1. Ba2PdGe (space group R3m, rhombohedral), (11-20) slab, thickness t = 4.5 Å: r²SCAN+SOC DOS within ~0.2 eV of EF 1.228 states/eV per atom
2. FeAlF6 (space group P-31c, trigonal), neutral missing Fe atom (v_Fe), 48-atom simulation cell, with respect to the elemental phases: DFT-PBEsol (remark: doubtful: this method may have relaxed the cell to another structure than the given one) energy of formation 11.04 eV
3. BeHg3Te2S2 (space group Amm2, orthorhombic): r²SCAN+D3(BJ) cell volume per atom 26.7 Å3/atom
4. MgBeZn2Te4 (space group P3m1, trigonal), Sb replacing Zn (Sb_Zn) (site 1 of 2), substituted fraction x = 1/8: DFT-HSE06 computed largest Eg near the Fermi energy 0.862 eV, computed occupied-unoccupied gap 0.149 eV, cell spin magnetic moment 1 Bohr magnetons, maximum local spin moment 0.415 Bohr magnetons
5. B2 cobalt monosilicide, Pd replacing Co (Pd_Co), substituted fraction x = 1/16: WC (remark: doubtful) cell spin magnetic moment 6.813 Bohr magnetons
6. HfSnTe4 (space group Cmc21), neutral Hf vacancy, 36-atom cell: TASK computed largest Eg near the Fermi energy 0.416 eV, computed occupied-unoccupied gap 0.000 eV
7. NaCuBrI (space group P3m1), (11-20) surface, 10.8 Å film: DFT-r2SCAN surface energy σ 0.12 J/m²
8. Mg12S10TeSe (space group C2, monoclinic): DFT-PBEsol E_form -1.34 eV atom⁻¹
9. Au3Al2 (space group R-3m, rhombohedral), neutral missing Au atom (v_Au) (12-fold site), Au-rich case, periodic cell with 35 atoms: SOGGA (remark: doubtful: it includes the strain energy of another functional's geometry) energy of formation 1.14 eV
10. SnGeSeTe (space group R3m, rhombohedral), neutral Te-on-Se antisite (Te_Se), 28-atom simulation cell, with respect to the elemental phases: DFT-PBEsol energy of formation 0.40 eV
11. Y2Ir3CoGa4 (space group P-4m2): DFT-PBEsol DOS within ~0.4 eV of EF 0.552 states/eV per atom
12. In7P3As3Sb (space group Imm2), Se substituting for P (site 2 of 3), 1 in 6: vdW-DF-C09 computed occupied-unoccupied gap 0.000 eV
13. TaPtZn2 (space group P4mm, tetragonal), (1 1 0) slab, thickness t = 6.0 Å: DFT-r2SCAN E_vac − EF 4.57 eV
14. Ta2W9Mo (space group P-3m1), (10-10) surface, 11.6 Å film: r²SCAN+D3(BJ)-ATM DOS within ~0.2 eV of EF 0.523 states/eV per atom
15. beta-dialuminium titanium pentaoxide (space group Cmcm, orthorhombic), Sn replacing Ti (Sn_Ti), substituted fraction x = 1/6: r²SCAN+rVV10 substitutional energy 4.97 eV
16. Hf2RuAu6 (space group C2/m, monoclinic): r²SCAN+SOC (remark: doubtful: it includes the strain energy of another functional's geometry) E_form -0.43 eV atom⁻¹
17. Pt2PdIn4 (space group R-3m): PET-OMAD-S (machine-learned potential) elastic tensor component C44 45.20 GPa, VRH Poisson's ratio 0.412
18. AgVF6 (space group P42/mcm), neutral V-on-Ag antisite, 32-atom cell: DD-PBE0 (remark: doubtful) computed largest Eg near the Fermi energy 2.688 eV
19. Mn3ReAl2 (space group Amm2): DFT-PBEsol (remark: doubtful: it relaxed to a cell whose proportions differ from the given one's by over 8%) compression modulus 235 GPa
20. MgYAg6 (space group C2/m), neutral Ag vacancy (next to 8 Ag, 3 Mg and 1 Y), 32-atom cell, from the pure elements: r²SCAN+SOC (remark: doubtful: it includes the strain energy of another functional's geometry) energy of formation 0.82 eV
21. SrAgO2 (space group P4/mmm), Cu substituting for Ag, 1 in 8: DFT-HSE06 (remark: doubtful: the cell isn't fully relaxed) DOS within ~0.4 eV of EF 0.083 states/eV per atom
22. Sr2SnS3 (space group C2/c): DFT-HSE06 E_form -1.67 eV atom⁻¹
23. InSbSSe2 (space group P3m1, trigonal), 2D sheet, 3 ML: DFT (LDA) (remark: doubtful) E_vac − E_VBM 4.46 eV
24. silver(I) tellurite (space group P2_1/c, monoclinic), (0 0 1) slab, thickness t = 3.6 Å: MACE-MPA-0+D3(BJ) (machine-learned potential) surface energy σ 0.48 J/m²